Simulation summary

We ran PBEsol on Pt diffusion along the Σ11 [1-10] symmetric tilt boundary with a (113) boundary plane in fcc Ir (remark: the same calculation in r2SCAN missed its lab check) and found that its segregation energy from its most stable site in bulk Ir (negative if bound) is -0.18 eV.